HSE06 run on strontium scandium oxide (SrSc₂O₄) (space group Cmcm), lead-on-scandium substitution (Pb_{Sc}), 1 in every 12 substituted finished: a-axis length = 3.205 Å, lattice parameter b = 10.51 Å, lattice constant c = 10.65 Å, mean distance between the dopant and its 6 nearest neighbours = 2.322 Å, atomic volume change ΔΩ/Ω_0 = 2.204 %
PET-OMAD-S (machine-learned potential) run on Pt2Ga2Al (space group P-3m1) finished: lowest zone-centre optic mode frequency (negative when imaginary) = 94.69 cm^-1